Simulation summary

AgSbTi2O6 in R3, -0.75% biaxial strain in the (0001) plane / GGA-PBE / hole effective mass (harmonic mean over directions): 1.558 mₑ / ΔE vs. the undeformed cell: 1.152 meV/atom / mean biaxial stress (tension positive): -1.601 GPa
rhombohedral Rb4Ni6AuSn2 intermetallic in R-3m, no. 166 / GGA-PBE / lattice parameter a: 6.280 Å / lattice parameter c: 29.03 Å